Task: estimate the DFT (PBEsol) result for Ag2SnAsSe2S2 (P1, triclinic) (2/2 SL).
Answer: formation energy per atom -0.18 eV per atom

Q: What does PET-MAD-S 1.6 (machine-learned potential) give for Rh2AlGa (R-3m) (2 + 2 superlattice)?
A: The formation energy per atom is -0.95 eV per atom.